First-principles data

Formula & System & Theory & Remark & Result \\
\hline
bare Mo(110) & reaction [C4H9O3P]H* + MoCl5 → [C4H9O3P]MoCl4* + HCl at a full inhibitor layer of butylphosphonic acid (bound by BuPO3H2 → PC4H10O3* + ½ H2; 5.9 per nm²), 1.54 nm² cell, gas at 10 Pa & transition-state theory on r2SCAN+rVV10 & not checked against measurements; each molecule is taken to wait as the bound ion; from a constrained structure, not a true saddle; with estimated vibrations & log10 of the reaction probability per surface collision at 400 °C -30.3 \\
TiN(111), with a full layer of O in the places of the next N, and H on one O in three, carrying the product of O-H* + MoCl5 → O-MoCl4* + HCl & reaction MoCl4* + H2 → MoHCl3* + HCl, 0.93 nm² supercell, gas pressure 10 Pa & transition-state theory on rev-vdW-DF2//r2SCAN+rVV10 & not checked against measurements; a higher saddle may lie on the way; an unconfirmed saddle; from a constrained structure, not a true saddle; the precursor's own reaction is doubtful & log10 of the reaction probability per surface collision at 250 °C -11.9 \\
gas-phase ligand exchange Cu(iPr-amd) + SiH3N(CH3)2 → Cu(N(CH3)2) + SiH3N(C(CH3)(NCH(CH3)2))(CH(CH3)2) & iPr-amd: N,N'-diisopropylacetamidinate & transition-state theory with Eckart tunneling on ωB97M-V//ωB97X-D3(BJ) & not checked against measurements; in ωB97M-V at 300 °C it's limited by the products' separation, so only an upper bound; overstated, as the saddle lies below the reactants & log10 of the reaction efficiency k/k$_{coll}$ at 100 °C in the high-pressure limit -12.3; log10 of the reaction efficiency k/k$_{coll}$ at 200 °C in the high-pressure limit -9.8; log10 of the reaction efficiency k/k$_{coll}$ at 300 °C in the high-pressure limit -8.1; log10 of the reaction efficiency k/k$_{coll}$ at 400 °C in the high-pressure limit -7.0 \\
amorphous TiO2 with 4.1 OH per nm² & reaction O-H* + Ru(EtCp)2 → O-Ru(EtCp)* + EtCpH (Ru(EtCp)2 = bis(ethylcyclopentadienyl)ruthenium) at a full inhibitor layer of bis(dimethylamino)dimethylsilane (bound by SiMe2(NMe2)2 + H* → SiC4H12N* + C2H7N; 2.0 per nm²), 1.46 nm² cell, gas at 10 Pa & transition-state theory on r2SCAN+rVV10 & not checked against measurements; no saddle was found; one patch of a glass that a learned potential made; the products lie above the transition state; with estimated vibrations & log10 of the reaction probability per surface collision at 250 °C -18.8 \\
gas-phase abstraction Rh(EtCp)(chd) + H → Rh(cyclo[C(CHCH3)CHCHCHCH])(chd) + H2 & chd: 1,3-cyclohexadiene & transition-state theory with Eckart tunneling on ωB97M-V//ωB97X-D3(BJ) & not checked against measurements & log10 of the reaction efficiency k/k$_{coll}$ at 100 °C in the high-pressure limit -4.3; log10 of the reaction efficiency k/k$_{coll}$ at 200 °C in the high-pressure limit -3.9; log10 of the reaction efficiency k/k$_{coll}$ at 300 °C in the high-pressure limit -3.5; log10 of the reaction efficiency k/k$_{coll}$ at 400 °C in the high-pressure limit -3.3 \\
a-Si$_3$N$_4$ with 4.3 NH$_2$/nm² and 4.3 NH/nm² & reaction [C5H7O2]* + Hf(OtBu)4 → OtBu* + [C5H7O2]Hf(OtBu)3 (Hf(OtBu)4 = tetrakis(tert-butoxo)hafnium) at a full inhibitor layer of acetylacetone (enol) (bound by Hacac + NH2* → C5H7O2* + NH3; 3.4 per nm²), 1.16 nm² supercell, gas pressure 10 Pa & transition-state theory on ωB97M-V//r2SCAN+rVV10 & not checked against measurements; from a constrained structure, not a true saddle; its edge-sharing tetrahedra may be unusually reactive; one patch of a glass that a learned potential made; the slab has a lower form; with estimated vibrations & log10 of the reaction probability per surface collision at 250 °C -67.3 \\
the gas-phase protolysis Ga(C2H5)3 + HCl → Ga(C2H5)2Cl + C2H6 & - & transition-state theory with Eckart tunneling on ωB97M-V//ωB97X-D3(BJ) & this method missed its lab check on rates & log10 of the reaction efficiency k/k$_{coll}$ at 100 °C in the high-pressure limit -5.7; log10 of the reaction efficiency k/k$_{coll}$ at 200 °C in the high-pressure limit -5.4; log10 of the reaction efficiency k/k$_{coll}$ at 300 °C in the high-pressure limit -5.1; log10 of the reaction efficiency k/k$_{coll}$ at 400 °C in the high-pressure limit -4.9 \\
a-HfO$_2$ with a surface OH coverage of 6.7 per nm² & reaction O-H* + BCl3 → O-BCl2* + HCl, 1.19 nm² supercell, gas pressure 10 Pa & transition-state theory on rev-vdW-DF2//r2SCAN+rVV10 & this method missed its lab check on sticking probabilities; one patch of a glass that a learned potential made; the products lie above the transition state; the saddle covers only an earlier part of the step; with estimated vibrations & log10 of the reaction probability per surface collision at 250 °C 0.0 \\